[HSE06 hybrid DFT] V_N near the SiO2/Al0.25Ga0.75N interface on the polar faces of Al0.25Ga0.75N, 5.8 Å into the Al0.25Ga0.75N from interface 2, the N face, (000-1), of Al0.25Ga0.75N against SiO2, at a site bonded to 2 Al + 2 Ga (remark: one site in one model): spin-only total magnetic moment of the supercell, charge state +2 = 1 μ_B, minimum Ga–Ga distance across the vacancy (q = +2) = 3.37 Å, largest Hirshfeld-projected spin on any one atom, an Ga atom, charge state +2 = 0.19 μ_B
[HSE06 hybrid DFT] V_O defect in the vicinity of the interface between a-Al2O3 and the (11-20) surface of ZnO, 2.1 Å into the amorphous Al2O3 from interface 1, at a site bonded to 3 Al (remark: one site in one model): spin-only total magnetic moment of the supercell, charge state 0 = 0.00 μ_B, minimum Al–Al distance across the vacancy (q = 0) = 2.47 Å
[HSE06 hybrid DFT] N vacancy near the interface of SiO2 on Si3N4 (model 2), 1.2 Å into the amorphous Si3N4 from interface 2, at a site bonded to 3 Si (remark: one site in one model): spin-only total magnetic moment of the supercell, charge state 0 = 1 μ_B, minimum Si–Si distance across the vacancy (q = 0) = 2.36 Å, largest Hirshfeld-projected spin on any one atom, an Si atom, charge state 0 = 0.47 μ_B
[HSE06 hybrid DFT] Ga vacancy with added H near the interface of pseudomorphic Al0.25Ga0.75N on GaN(0001), 4.2 Å into the Al0.25Ga0.75N from interface 1, the Ga face, (0001), of GaN against Al0.25Ga0.75N (remark: one site in one model): spin-only total magnetic moment of the supercell, charge state -2 = 0.00 μ_B, nearest-neighbor distance of the H atom, to N, charge state -2 = 1.030 Å, intrinsic atomic orbital (IAO) partial charge of H in charge state -2 = 0.34 e